Computed values

| formula | system | method | remark | mean Cl-Hf ICOHP (added Cl bonded to 2 Hf) [eV] | mean Cl-Hf bond order ICOBI (added Cl bonded to 2 Hf) |
|---|---|---|---|---|---|
| hydroxylated monoclinic HfO<sub>2</sub>(001) with a bridging OH coverage of 7.6 per nm², in which 7.6 OH per nm² have been replaced by Cl | lateral cell area of 1.05 nm² | r2SCAN+rVV10 | from a provisional projection | -3.32 | 0.50 |